MgAu14Al [#123], neutral Au vacancy (site 5 of 5), 32 atoms per supercell, pure elements as reference by rMS-RPBEl (remark: doubtful: it includes the strain energy of another functional's geometry) -> E_form 0.69 eV
MgCuAs, (11-20) slab, thickness ≈ 8 Å, indices referred to the ordered cell, Cd substituted for the outermost Mg by HSE06 -> electron affinity 4.18 eV
Ti3MoCo2Ge3 [#38] by r2SCAN -> cell volume per atom 14.2 A^3/atom
nickel disilicide [#225], substitutional Ru on the Si site, 1 in every 16 substituted by SCAN (remark: doubtful: it includes the strain energy of another functional's geometry) -> substitution energy E_sub 0.44 eV